Calculated properties

HSE06 on r2SCAN geometries run on InGaZnO4 (amorphous, low density, 5.24 g/cm³), O atom (bonded to 2 In and 1 Ga; 2.52 Å from the defect) at an O vacancy (charge 0; the missing O was bonded to 1 In and 2 Zn; nearest metals In at 1.7 Å, Zn at 1.7 Å, Zn at 2.9 Å, Ga at 3.1 Å and Ga at 3.3 Å) (remark: such values missed their lab check; a learned potential made the glass) finished: quadrupole coupling C_Q of ¹⁷O = 4.81 MHz